{"formula": "ordered Cd0.8Hg0.2Te", "sg": "R3m", "case": "+4.5% shear strain between [11-20] and [0001]", "xc": "Stillinger-Weber (force field)", "energy relative to the unstrained cell [meV/atom]": 3.632, "shear stress [GPa]": 0.759}
{"formula": "Zn2HgSe2Te", "sg": "Cm", "case": "+2.25% shear strain between [100] and [010]", "xc": "WC", "energy relative to the unstrained cell [meV/atom]": 0.784, "shear stress [GPa]": 0.464}
{"formula": "cubic CdCsCl3", "case": "+3% biaxial strain in the (001) plane", "xc": "BLYP", "energy relative to the unstrained cell [meV/atom]": 8.559, "mean in-plane stress, positive in tension [GPa]": 1.315}
{"formula": "BaSeBr", "sg": "Immm", "case": "-3% uniaxial strain along [010]", "xc": "DFT (r2SCAN)", "energy relative to the unstrained cell [meV/atom]": 2.460, "uniaxial stress, positive in tension [GPa]": -0.729}